Calculated properties

compound & symmetry & case & functional & remark & result \\
\hline
CuNi5B6 & Cm & - & PET-OMat-S (machine-learned potential) & without LO-TO splitting & highest zone-center phonon 746 cm-1 \\
MgHg3O4 & Cmmm & - & DFT (r2SCAN) & - & volume 13.5 Å³/atom \\
TiVBr6 & P-31m & on the lattice of HfVBr6 & HISS & - & largest spin moment on one atom 2.590 μB \\
BeC2 & P42/mnm & - & PET-OMAD-S (machine-learned potential) & doubtful: it includes the strain energy of another functional's geometry & formation energy 0.86 eV/atom \\